LDA run on MgCdZnO3 (space group P21/m), Cu substituting for Cd, 1 in 4 finished: net spin magnetisation per cell = 1 μB, maximum site-projected spin moment = 0.510 μB
PBEsol run on Sc2AlN3 (space group Cmc21), Pb dopant on an Al site (Pb_Al), substitution level 1/6 finished: net spin magnetisation per cell = 0.923 μB, maximum site-projected spin moment = 0.190 μB
LDA run on α-cristobalite-like CO2, neutral Li in an interstitial position (Li_i), supercell size: 24 atoms finished: net spin magnetisation per cell = 1 μB, maximum site-projected spin moment = 0.163 μB
PBE+D3(BJ) run on RbCl (space group R-3m), Ba dopant on a Rb site (Ba_Rb), 12.5% Ba-doped, under +1% (111) epitaxial strain (remark: doubtful: the moment doesn't fit the electron count, so bands are partly filled on this k-mesh) finished: net spin magnetisation per cell = 0.603 μB, maximum site-projected spin moment = 0.076 μB